First-principles data

According to transition-state theory on rev-vdW-DF2//r2SCAN+rVV10, the reaction O-AlMe(OiPr)* + NH2 → O-Al(OiPr)(CH2)* + NH3 (hydrogen abstraction by a radical; following O-H* + AlMe2(OiPr) → O-AlMe(OiPr)* + CH4; the grafted Al is bonded to one O and one OH of the surface) on α-cristobalite SiO₂(101) at a hydroxyl coverage of 4.9 nm⁻² (one OH per silanol Si) (calculated in a cell of 1.63 square nanometers) (remark: not checked against measurements; a lower path may exist; depends by tenths of an eV on whether the radical is hydrogen-bonded; depends on whether the radical takes a hydrogen bond) has a log10 of the gas-surface reaction rate per available site (s⁻¹) at a reactant partial pressure of 1 Torr and 100 °C of 3.7, a log10 of the gas-surface reaction rate per available site (s⁻¹) at a reactant partial pressure of 1 Torr and 200 °C of 3.6, a log10 of the gas-surface reaction rate per available site (s⁻¹) at a reactant partial pressure of 1 Torr and 300 °C of 3.6 and a log10 of the gas-surface reaction rate per available site (s⁻¹) at a reactant partial pressure of 1 Torr and 400 °C of 3.6.

According to transition-state theory on HSE06-D3(BJ)//r2SCAN+rVV10, the reaction N-H* + AlMe3 → N-AlMe2* + CH4 (first ligand exchange) on Si(100)-2×1 saturated with coadsorbed NH₂ and H (one pair per dimer, all NH₂ on one side of the row) (calculated in a cell of 1.18 square nanometers) (remark: r2SCAN+rVV10 missed its lab check on barriers) has a log10 of the gas-surface reaction rate per available site (s⁻¹) at a reactant partial pressure of 1 Torr and 300 °C of 1.7, a log10 of the gas-surface reaction rate per available site (s⁻¹) at a reactant partial pressure of 1 Torr and 400 °C of 1.3, a base-10 logarithm of the forward reaction rate constant (s⁻¹) from the adsorbed complex at 100 °C of -1.2, a base-10 logarithm of the forward reaction rate constant (s⁻¹) from the adsorbed complex at 200 °C of 1.8, a base-10 logarithm of the forward reaction rate constant (s⁻¹) from the adsorbed complex at 300 °C of 3.7 and a base-10 logarithm of the forward reaction rate constant (s⁻¹) from the adsorbed complex at 400 °C of 5.0.